Calculated properties

Compound  Space group  Case  Theory  Remark  Result  experiment
SnZrO3  Amm2, #38  -  GGA-PBEsol  -  onset of strong absorption (10 per μm) 3.068 eV; reflectance at 589 nm 22.29 %; refractive index at 589 nm 2.789; extinction coefficient at 589 nm 0.000; refractive index at 193 nm 2.269; extinction coefficient at 193 nm 2.084  -
WSSe  -  sheet  LDA  -  calculated band gap 1.83 eV  -
NbSnS4  P2/m, #10  -  HSE06+D3(BJ)  -  density of states within about 0.2 eV of the Fermi level 0.299 states/eV per atom  -
MoSe2  P2_1/m, #11  (001) in-plane biaxial strain of -1.2%  rev-vdW-DF2  -  volume 21.1 Å³/atom  -
Sr6AlInO2  Fm-3m, #225  (001) in-plane biaxial strain of +0.75%  GGA-PBEsol  -  volume 27.2 Å³/atom  -
Rh5Ni3  Cmmm, #65  -  MACE-MPA-0 (machine-learned potential)  -  lowest optical phonon at the zone centre (negative if imaginary) 85.58 cm⁻¹  -
SnGeO2  P4/nmm  -  SCAN  -  calculated band gap 0.27 eV  -
Zr2Nb2Cr6CoNi  P2/m  -  HSE  -  density of states within about 0.4 eV of the Fermi level 0.787 states/eV per atom  -
Hf2Ni4ZnGa  P-3m1, #164  uniaxial [1-100] strain of -1.6%  GGA-PBEsol  -  density of states within about 0.2 eV of the Fermi level 0.627 states/eV per atom; energy relative to the unstrained cell 1.949 meV/atom; uniaxial stress, positive in tension -2.758 GPa  -
ordered Sc0.2Al0.8N  Immm, #71  (001) in-plane biaxial strain of -2.4%  GGA-PBEsol  -  electron effective mass 0.46 m_e  -
ErAuAg4  F-43m, #216  -  PET-OMat-S (machine-learned potential)  not the ground state; without LO-TO splitting  highest zone-center phonon 252 cm-1  -
Pt3CuNi4  Pmm2  -  MACE-MPA-0 (machine-learned potential)  -  bulk modulus 211 GPa  -
Mg2MoS5  Cmcm, #63  P = 15 GPa  PET-MAD-S 1.6 (machine-learned potential)  -  volume 16.6 Å³/atom  -
C10H8BrN3O2  P2_1/m, #11  (001) in-plane biaxial strain of +2%  r²SCAN+D3(BJ)  -  lattice constant a 7.060 Å; lattice constant b 6.868 Å; lattice constant c 11.28 Å; density 1.783 g/cm³; mean distance to the nearest neighbour 1.202 Å; shortest distance from N to its first shell of neighbours 1.235 Å  -
CoGe  P6/mmm  -  r²SCAN  -  density of states within about 0.2 eV of the Fermi level 0.368 states/eV per atom; shear modulus (Hill average) 105.7 GPa; Young's modulus (Hill average) 264.7 GPa; elastic constant C11 326.0 GPa; elastic constant C12 121.7 GPa; elastic constant C13 87.94 GPa  -
PbS  R3m, #160  -  r²SCAN  -  calculated band gap 1.70 eV  PbS (phase not stated): band gap = 0.4 eV (298 K, depends on assumed effective masses, p-n junction measurements)